Simulation summary

With vdW-DF-C09, we obtain for a neutral Cd vacancy (V_Cd) in Cd1 Mg1 S6 Zn4 in R3 (48-atom cell, from the pure elements) (remark: doubtful: it includes the strain energy of another functional's geometry) an E_f of 3.98 eV.
With LDA, we obtain for the Hf1 Ni1 Si3(100) surface in Cmmm (7.7 Å film) an average DOS within approximately ±0.2 eV of the Fermi level of 0.372 states/eV per atom.